Simulation summary

Q: What does HSE06 with spin-orbit coupling where it matters, at 300 K give for PdPtSe2 (Pmmm, #47) (carriers: both)?
A: The HSE06 electron DOS mass is 0.71 m₀ and the hole density-of-states effective mass (HSE06) is 0.54 m₀.

Q: What does HSE06 with spin-orbit coupling where it matters, at 300 K give for Bi2Se3 (Fddd, #70) (carriers: electrons)?
A: The HSE06 electron DOS mass is 0.42 m₀.

Q: What does HSE06 with spin-orbit coupling where it matters, at 300 K give for InSiPS (Cmc2_1, #36)?
A: The HSE06 electron DOS mass is 0.57 m₀.

Task: estimate the HSE06 result for BiTeCl (P6_3mc, #186).
Answer: HSE06 electron DOS mass 0.35 m₀, HSE06 Fermi surface complexity factor for electrons 1.6, me* (HSE06, lightest direction) 0.19 m₀, largest principal electron effective mass (HSE06) 0.98 m₀, smallest HSE06 direct gap between the first and second conduction bands near the band edge 0.11 eV and assured Fermi surface complexity factor for electrons from HSE06 1.6